Simulation summary

At the GGA-PBEsol level, Sn_Ag at the 1/2⟨110⟩ edge dislocation in Ag (No. 225) (b = 1/2⟨110⟩, line direction ⟨112⟩, slip plane (111), defect spacing of 9.9 Å along the line) shows a d_NN(Sn) at the dislocation core of 2.82 Å, a q_Löwdin(Sn) at the dislocation core of -0.96 e, a distance r from the core center, most stable site of 4.8 Å and a percentage excess in Voronoi volume at its preferred site in the pristine core of 5.6 %.

At the r²SCAN level, Sn on Ga's site at the As core of the perfect 60° dislocation in GaAs (F-43m) (Burgers vector 1/2⟨110⟩, line along ⟨110⟩, glide plane (111), core structure: glide set, with a 5/7 ring and a single period, one defect per 16.0 Å of line) shows a nearest-neighbor distance of Sn in bulk, q = +1 of 2.60 Å and a Löwdin charge of Sn in the bulk, charge state +1 of 0.50 e.

According to r²SCAN, Sn_i in amorphous HfO2 (charge state +1, ground-state site in each structural model, averaged over models) (remark: this method missed its lab check; a learned potential made the glass; an electronic state is unsure) has a nearest-neighbor distance of Sn of 2.12 Å.